DFT results

[SevenNet-0 (machine-learned potential)] RuNi2Si2 (space group I4/mmm): elastic constant C11 = 102.0 GPa, elastic constant C12 = 323.2 GPa, elastic constant C13 = 197.2 GPa, elastic constant C33 = 289.6 GPa, elastic constant C44 = -56.91 GPa
[MACE-MPA-0 (machine-learned potential)] AgHg2LaBi2 (space group P-3m1): elastic constant C11 = 56.39 GPa, elastic constant C12 = 61.55 GPa, elastic constant C13 = 40.39 GPa, elastic constant C33 = 59.88 GPa, elastic constant C44 = 6.76 GPa
[SevenNet-l3i5 (machine-learned potential)] Ba2MgN6Si6O6 (space group No. 148): elastic constant C11 = 52.93 GPa, elastic constant C12 = 17.18 GPa, elastic constant C13 = 0.63 GPa, elastic constant C33 = 48.33 GPa, elastic constant C44 = 10.64 GPa
[PET-OMat-S (machine-learned potential)] Zr4CoGa (space group P4/mcc): elastic constant C11 = 153.7 GPa, elastic constant C12 = 87.30 GPa, elastic constant C13 = 64.62 GPa, elastic constant C33 = 142.4 GPa, elastic constant C44 = 41.25 GPa
[PET-OMat-S (machine-learned potential)] TaFe6Cd (space group No. 123): elastic constant C11 = 100.2 GPa, elastic constant C12 = 145.0 GPa, elastic constant C13 = 93.67 GPa, elastic constant C33 = 185.5 GPa, elastic constant C44 = 44.63 GPa
[SevenNet-l3i5 (machine-learned potential)] Nb5MoPt4 (space group No. 123): elastic constant C11 = 256.7 GPa, elastic constant C12 = 262.5 GPa, elastic constant C13 = 202.5 GPa, elastic constant C33 = 357.2 GPa, elastic constant C44 = 61.01 GPa
[PET-OMat-S (machine-learned potential)] ReCoGe (space group No. 189), cell parameters taken from MnCoGe: elastic constant C11 = 292.4 GPa, elastic constant C12 = 161.2 GPa, elastic constant C13 = 258.6 GPa, elastic constant C33 = 266.4 GPa, elastic constant C44 = 120.5 GPa
[PET-OMAD-S (machine-learned potential)] TaAs (tantalum arsenide) (space group No. 194) (remark: doubtful: the cell is unstable against strain in DFT): elastic constant C11 = 136.2 GPa, elastic constant C12 = 219.3 GPa, elastic constant C13 = 35.82 GPa, elastic constant C33 = 379.6 GPa, elastic constant C44 = 11.58 GPa